According to r2SCAN, of the electrons alone, at long wavelengths, trigonal NaAs₄O₆Br [P-31m] has a birefringence of 0.353 and a refractive index of 1.967.